We ran PET-OMat-S (machine-learned potential) on CsKBrI (R3m) (ε_[0001] = +1%, uniaxial) and found that its E_strain is 0.162 meV per atom and its σ (uniaxial, tension positive) is 0.106 GPa.

We ran LDA on rock salt stannous selenide (ε_[111] = -3%, uniaxial) and found that its E_strain is 3.775 meV per atom and its σ (uniaxial, tension positive) is -1.508 GPa.

We ran Vashishta (force field) on wurtzite InP (P63mc) (-4.5% biaxial strain in the (10-10) plane) and found that its E_strain is 34.37 meV per atom and its mean in-plane stress σ∥ (positive = tensile) is -4.556 GPa.

We ran SCAN+rVV10 on 1T-platinum disulphide (+3% equibiaxial strain in (10-10)) and found that its E_strain is 13.62 meV per atom and its mean in-plane stress σ∥ (positive = tensile) is 3.346 GPa.

We ran MACE-MPA-0+D3(BJ) (machine-learned potential) on ZnSeF (C2) (under biaxial strain of +2.4% in the (001) plane, other dimensions fixed) and found that its E_strain is 3.913 meV per atom and its mean in-plane stress σ∥ (positive = tensile) is 1.221 GPa.

When Tl2H2I3Br (Fmm2) (-1% equibiaxial strain in (001)) is calculated with PET-MAD-S 1.6 (machine-learned potential), the E_strain is 0.605 meV per atom and the mean in-plane stress σ∥ (positive = tensile) is -0.305 GPa.

We ran PET-OMAD-S (machine-learned potential) on MoZn2Al (P4/mmm) (under +3% shear between [100] and [001]) and found that its E_strain is 4.131 meV per atom and its tangential stress is 3.118 GPa.

When 33R-carborundum (+0.5% equibiaxial strain in (11-20)) is calculated with Tersoff (force field), the E_strain is 0.861 meV per atom and the mean in-plane stress σ∥ (positive = tensile) is 2.793 GPa.